compound	space group	system	method	remark	result
Hf4TiZn5	P4/mmm	(101) surface, 12.6 Å film	LDA	doubtful: it includes the strain energy of another functional's geometry	surface energy 2.64 J/m²
orthorhombic Ga3NPAs(010) surface	Imm2	slab thickness = 3.7 Å	mBEEF	-	ionization potential 5.04 eV
rhombohedral FePt2Au(11-20) surface	R-3m	slab thickness = 4.1 Å	HSE12s	-	net moment 1.17 μB per atom
rhombohedral Cs2K2CdP2(11-20) surface	R-3m	slab thickness = 8.6 Å	SevenNet-0 (machine-learned potential)	-	surface energy 0.18 J/m²
monoclinic Ba6Sn3AlIn2	Cm	-	r2SCAN	-	energy of formation -0.52 eV per atom
tetragonal TiCuGeSi	P4/nmm	-	LDA	doubtful: it includes the strain energy of another functional's geometry	energy of formation -0.44 eV per atom
orthorhombic MgHg2Se3	Imm2	-	r2SCAN	-	volume 28.4 Å³ per atom
tetragonal RbCuC2	P42/mmc	neutral V_C, 32-atom supercell	r2SCAN	doubtful	largest spin moment on one atom 1.034 μB
tetragonal In2Ga3Sb5(100) surface	I-4m2	slab thickness = 4.4 Å	HSE06	-	electron affinity 3.78 eV
MgRh2Si	Cmcm	(001) surface, 14.0 Å film	HSE06	-	work function 3.87 eV
rhombohedral ScZrPSe(11-20) surface	R3m	slab thickness = 7.3 Å	PBEsol	-	work function 3.61 eV
trigonal TiCoGe	P31m	Bi_Co, 1/9 substitution	optB88-vdW	-	density of states within about 0.4 eV of the Fermi level 0.795 states/eV per atom; spin polarisation near the Fermi level -0.27 %; net spin moment of the cell 1.737 μB; largest spin moment on one atom 0.387 μB
Sr2Pt4Ga3Sn	P-4m2	Pb substituting for Sn, 1 in 4	MACE-MPA-0 (machine-learned potential)	-	substitution energy 0.82 eV
monoclinic La3Ir3Ga2	P21/m	neutral V_La (8-fold site), 32-atom supercell	r2SCAN+SOC	-	density of states within about 0.4 eV of the Fermi level 0.615 states/eV per atom
YAgAl	P-62m	(10-10) surface, 12.4 Å film	PBEsol	-	work function 3.26 eV
hexagonal InAl2C(10-10) surface	P63/mmc	slab thickness = 10.8 Å	PET-OMAD-S (machine-learned potential)	-	surface energy 1.19 J/m²
tetragonal HgSb2(110) surface	I41/amd	slab thickness = 6.2 Å	HSE06	-	theoretical band gap 0.00 eV
monoclinic PtS2O8	C2/m	neutral V_O (site 3 of 3), 33-atom supercell, referenced to the pure elements	rVV10	-	defect formation energy 2.21 eV
Hg4Zn3Te7	Cm	Al substituting for Hg (site 4 of 4), 1 in 12	PET-OMAD-S (machine-learned potential)	-	substitution energy -0.55 eV
MgO	-	Sn_Mg, 1/16 substitution	LAK	-	theoretical gap between filled and empty levels 2.866 eV
tetragonal Ca2InGaN2	P4mm	Al_Ga, 1/4 substitution	HSE06	-	density of states within about 0.4 eV of the Fermi level 0.089 states/eV per atom
rhombohedral CdCl2	R-3m	freestanding sheet, 5L	rev-vdW-DF2	-	ionization potential 8.06 eV
tetragonal Ti4TaC4	I4/m	-	r2SCAN+SOC	-	density of states within about 0.4 eV of the Fermi level 0.353 states/eV per atom
monoclinic Tl2HgBr4(100) surface	C2/m	slab thickness = 11.8 Å	PET-MAD-S 1.6 (machine-learned potential)	-	surface energy 0.16 J/m²
RbLi2InCl6	R-3	neutral In interstitial, 30-atom cell	r2SCAN+D3(BJ)-ATM	-	theoretical widest gap near the Fermi level 2.017 eV; theoretical gap between filled and empty levels 0.613 eV
monoclinic SrRh2Bi2(010) surface	P21/m	slab thickness = 9.5 Å	TM	doubtful: the cells may differ in a second way, such as a distortion that only some of them made, so their differences needn't come from the stated change	work function 3.79 eV
hexagonal TiAg2	P6/mmm	In_Ag, 1/18 substitution	AM05	doubtful: it includes the strain energy of another functional's geometry	substitution energy -0.65 eV
FePtCu2	P4mm	(110) surface, 9.5 Å film	HSE06	-	theoretical band gap 0.00 eV
orthorhombic Sc6Ru5Ag(001) surface	Immm	slab thickness = 20.2 Å	r2SCAN	-	work function 4.03 eV
η2-AlCu	-	Hg_Al (next to 3 Al and 8 Cu), 10% Hg substitution	r2SCAN+SOC	-	density of states within about 0.4 eV of the Fermi level 0.215 states/eV per atom
Bi2Sb2STe5	P2/m	-	r2SCAN+rVV10	-	theoretical band gap 0.30 eV
orthorhombic NpAl4	Imma	In_Al (11-fold site), 12.5% In substitution	HSE06	not the ground state	density of states within about 0.4 eV of the Fermi level 0.305 states/eV per atom; spin polarisation near the Fermi level -0.91 %; net spin moment of the cell 7.989 μB; largest spin moment on one atom 3.606 μB